DFT results

Task: estimate the DFT-r2SCAN result for an Ag2SbF8(100) slab (C2/m) (slab thickness = 10.0 Å).
Answer: average nearest-neighbor distance ⟨dNN⟩ 2.005 Å, slab thickness d between the centres of the outermost atoms 8.270 Å and smallest interatomic separation 1.868 Å

Task: estimate the DFT-r2SCAN result for an InTa2Se2S2(100) slab (Imm2) (slab thickness = 8.5 Å).
Answer: average nearest-neighbor distance ⟨dNN⟩ 2.518 Å, slab thickness d between the centres of the outermost atoms 7.325 Å and smallest interatomic separation 2.316 Å

Task: estimate the DFT-PBEsol result for a (100) thin film of Sn2AuPtSr (film thickness ~9 Å, plane indexed on the ordered lattice, Ge replacing the outermost Sn atoms).
Answer: average nearest-neighbor distance ⟨dNN⟩ 2.717 Å, z_max − z_min of the atomic positions 7.289 Å and minimum distance d_min from a substitution site to any atom in the rest of the slab 2.444 Å

Q: What does DFT-r2SCAN give for a NiPdSb(110) slab (F-43m) (slab thickness = 6.2 Å)?
A: The average nearest-neighbor distance ⟨dNN⟩ is 2.511 Å, the slab thickness d between the centres of the outermost atoms is 4.080 Å and the smallest interatomic separation is 2.499 Å.

Task: estimate the DFT-r2SCAN result for the (10-10) surface of CoNi2Zn (R-3m) (5.8 Å film).
Answer: average nearest-neighbor distance ⟨dNN⟩ 2.410 Å, slab thickness d between the centres of the outermost atoms 5.279 Å and smallest interatomic separation 2.359 Å

Q: What does DFT-PBEsol give for an Au3Ge2(110) slab (P-1) (slab thickness = 8.9 Å)?
A: The average nearest-neighbor distance ⟨dNN⟩ is 2.528 Å, the slab thickness d between the centres of the outermost atoms is 7.597 Å and the smallest interatomic separation is 2.484 Å.

Task: estimate the DFT-r2SCAN result for a Pd2AsTe(11-20) slab (P-6m2) (slab thickness = 4.0 Å).
Answer: average nearest-neighbor distance ⟨dNN⟩ 2.504 Å, slab thickness d between the centres of the outermost atoms 2.875 Å and smallest interatomic separation 2.446 Å

Task: estimate the DFT-r2SCAN result for a RuHf2Si2(100) slab (P4/mbm) (slab thickness = 9.4 Å).
Answer: average nearest-neighbor distance ⟨dNN⟩ 2.550 Å, slab thickness d between the centres of the outermost atoms 8.307 Å and smallest interatomic separation 2.412 Å

Q: What does DFT-PBEsol give for a PtSeTe(010) slab (C2/m) (slab thickness = 8.0 Å)?
A: The average nearest-neighbor distance ⟨dNN⟩ is 2.504 Å, the slab thickness d between the centres of the outermost atoms is 6.014 Å and the smallest interatomic separation is 2.404 Å.

Q: What does DFT-PBEsol give for a Sn2Si3C2Ge3(100) slab (I-4m2) (slab thickness = 5.6 Å)?
A: The average nearest-neighbor distance ⟨dNN⟩ is 2.210 Å, the slab thickness d between the centres of the outermost atoms is 4.796 Å and the smallest interatomic separation is 1.843 Å.

Task: estimate the DFT-r2SCAN result for the (001) surface of Y3Pt (Pnma) (16.1 Å film).
Answer: average nearest-neighbor distance ⟨dNN⟩ 2.798 Å, slab thickness d between the centres of the outermost atoms 14.27 Å and smallest interatomic separation 2.710 Å

Q: What does DFT-r2SCAN give for the (100) surface of ScIrGa (Pnma) (6.3 Å film)?
A: The average nearest-neighbor distance ⟨dNN⟩ is 2.549 Å, the slab thickness d between the centres of the outermost atoms is 5.492 Å and the smallest interatomic separation is 2.474 Å.

Q: What does DFT-HSE06 give for a GaIn3PAs3(11-20) slab (P3m1) (slab thickness = 4.2 Å)?
A: The average nearest-neighbor distance ⟨dNN⟩ is 2.483 Å, the slab thickness d between the centres of the outermost atoms is 2.789 Å and the smallest interatomic separation is 2.404 Å.

Task: estimate the DFT-HSE06 result for the (010) surface of Tl5Cl3Br2 (C2/m) (6.6 Å film).
Answer: average nearest-neighbor distance ⟨dNN⟩ 3.012 Å, slab thickness d between the centres of the outermost atoms 5.917 Å and smallest interatomic separation 2.944 Å

Task: estimate the DFT-PBEsol result for a L21 InNi2U(110) slab (slab thickness = 6.8 Å).
Answer: average nearest-neighbor distance ⟨dNN⟩ 2.591 Å, slab thickness d between the centres of the outermost atoms 4.598 Å and smallest interatomic separation 2.478 Å

Task: estimate the DFT-r2SCAN result for a ZnYMgCa(110) slab (P4mm) (slab thickness = 10.1 Å).
Answer: average nearest-neighbor distance ⟨dNN⟩ 3.054 Å, slab thickness d between the centres of the outermost atoms 8.079 Å and smallest interatomic separation 2.911 Å

Q: What does DFT-r2SCAN give for the (001) surface of La4Y4Sc (I4/mmm) (7.6 Å film)?
A: The average nearest-neighbor distance ⟨dNN⟩ is 3.462 Å, the slab thickness d between the centres of the outermost atoms is 4.870 Å and the smallest interatomic separation is 3.349 Å.

Task: estimate the DFT-r2SCAN result for an AlPtMg2(11-20) slab (P63/mmc) (slab thickness = 10.9 Å).
Answer: average nearest-neighbor distance ⟨dNN⟩ 2.628 Å, slab thickness d between the centres of the outermost atoms 8.954 Å and smallest interatomic separation 2.382 Å

Task: estimate the DFT-HSE06 result for the (100) surface of Ga2Al3P5 (C2) (12.9 Å film).
Answer: average nearest-neighbor distance ⟨dNN⟩ 2.336 Å, slab thickness d between the centres of the outermost atoms 12.20 Å and smallest interatomic separation 2.293 Å

Q: What does DFT-r2SCAN give for the (110) surface of Y5PtTe4 (I4/mmm) (11.9 Å film)?
A: The average nearest-neighbor distance ⟨dNN⟩ is 2.906 Å, the slab thickness d between the centres of the outermost atoms is 9.769 Å and the smallest interatomic separation is 2.646 Å.

Q: What does DFT-r2SCAN give for a RhAs(100) slab (Pnma) (slab thickness = 11.2 Å)?
A: The average nearest-neighbor distance ⟨dNN⟩ is 2.421 Å, the slab thickness d between the centres of the outermost atoms is 10.63 Å and the smallest interatomic separation is 2.383 Å.

Task: estimate the DFT-r2SCAN result for the (100) surface of YPtZnAl2 (I4mm) (8.2 Å film).
Answer: average nearest-neighbor distance ⟨dNN⟩ 2.576 Å, slab thickness d between the centres of the outermost atoms 6.385 Å and smallest interatomic separation 2.430 Å

Q: What does DFT-r2SCAN give for a BiInPd2Ti2(110) slab (I-42d) (slab thickness = 8.8 Å)?
A: The average nearest-neighbor distance ⟨dNN⟩ is 2.611 Å, the slab thickness d between the centres of the outermost atoms is 7.274 Å and the smallest interatomic separation is 2.532 Å.

Q: What does r²SCAN+D3(BJ) give for an isolated sheet of GaIn7Se5S3 (Pm) (2L)?
A: The average nearest-neighbor distance ⟨dNN⟩ is 2.542 Å, the z_max − z_min of the atomic positions is 13.79 Å and the avg. interlayer spacing is 8.333 Å.

Task: estimate the DFT-r2SCAN result for a WNb(010) slab (Cmmm) (slab thickness = 4.5 Å).
Answer: average nearest-neighbor distance ⟨dNN⟩ 2.670 Å, slab thickness d between the centres of the outermost atoms 2.297 Å and smallest interatomic separation 2.541 Å

Q: What does DFT-PBEsol give for a (110) thin film of Ni2PtFe3 (film thickness ~7 Å, plane indexed on the ordered lattice, Mn replacing the outermost Fe atoms)?
A: The average nearest-neighbor distance ⟨dNN⟩ is 2.467 Å, the z_max − z_min of the atomic positions is 5.782 Å and the minimum distance d_min from a substitution site to any atom in the rest of the slab is 2.487 Å.

Q: What does DFT-r2SCAN give for an ordered Hf0.5Ti0.5Ag(110) slab (P4mm) (slab thickness = 7.1 Å)?
A: The average nearest-neighbor distance ⟨dNN⟩ is 2.770 Å, the slab thickness d between the centres of the outermost atoms is 4.907 Å and the smallest interatomic separation is 2.643 Å.

Task: estimate the DFT-HSE06 result for a B2NP(100) slab (Pmn21) (slab thickness = 7.2 Å).
Answer: average nearest-neighbor distance ⟨dNN⟩ 1.610 Å, slab thickness d between the centres of the outermost atoms 6.439 Å and smallest interatomic separation 1.432 Å

Task: estimate the DFT-r2SCAN result for a CaRa2SeO6(110) slab (Fm-3m) (slab thickness = 8.8 Å).
Answer: average nearest-neighbor distance ⟨dNN⟩ 2.059 Å, slab thickness d between the centres of the outermost atoms 8.285 Å and smallest interatomic separation 1.725 Å

Q: What does DFT-r2SCAN give for an In4ScY3(110) slab (P4/mmm) (slab thickness = 12.9 Å)?
A: The average nearest-neighbor distance ⟨dNN⟩ is 3.176 Å, the slab thickness d between the centres of the outermost atoms is 10.66 Å and the smallest interatomic separation is 3.047 Å.

Task: estimate the DFT-r2SCAN result for a Cu3GeO4(110) slab (Pmn21) (slab thickness = 8.3 Å).
Answer: average nearest-neighbor distance ⟨dNN⟩ 1.791 Å, slab thickness d between the centres of the outermost atoms 7.454 Å and smallest interatomic separation 1.718 Å

Task: estimate the DFT-HSE06 result for the (110) surface of LaYS3 (P21/m) (10.6 Å film).
Answer: average nearest-neighbor distance ⟨dNN⟩ 2.666 Å, slab thickness d between the centres of the outermost atoms 9.871 Å and smallest interatomic separation 2.559 Å